DFT results

DFT-r2SCAN predicts that the hafnium tantalum carbide Hf4TaC5 in R-3m, rhombohedral has a plasma frequency of 4.55 eV, a rms Fermi velocity of 7.33 ×10⁵ m/s, a resistivity times mean free path of 17.6 ×10⁻¹⁶ Ω m², a lowest plasma frequency of 4.21 eV, a highest plasma frequency of 4.71 eV and a resistivity times mean free path along best axis of 16.3 ×10⁻¹⁶ Ω m².